crystal, system, theory, remark, result
amorphous HfAl2O5, "O vacancy, mean over sites", HSE06, this method missed its lab check; a learned potential made the glass; only 5 of 12 sites gave a value, "vertical level position in the gap measured from EV, charge change -1 to -2 6.45 eV; unrelaxed charge transition level, energy below E_CBM, -1 → -2 in the -1 geometry -0.61 eV"
a-HfO (atomic ratio Hf:O = 33.3:66.7), "Be(Hf) center, mean of the individual site values", HSE06, this method missed its lab check; a learned potential made the glass, "vertical level position in the gap measured from EV, charge change -1 to -2 3.33 eV; unrelaxed charge transition level, energy below E_CBM, -1 → -2 in the -1 geometry 2.29 eV"
a-LaAlO (atomic ratio La:Al:O = 20:20:60), "Sn(Al) center, mean of the individual site values", HSE06, this method missed its lab check; a learned potential made the glass, "vertical level position in the gap measured from EV, charge change -1 to 0 0.86 eV; unrelaxed charge transition level, energy below E_CBM, -1 → 0 in the -1 geometry 4.41 eV"
a-TaO (atomic ratio Ta:O = 28.6:71.4), "Co(Ta) center, mean of the individual site values", HSE06, this method missed its lab check; a learned potential made the glass, "vertical level position in the gap measured from EV, charge change -3 to -2 1.57 eV; unrelaxed charge transition level, energy below E_CBM, -3 → -2 in the -3 geometry 3.32 eV"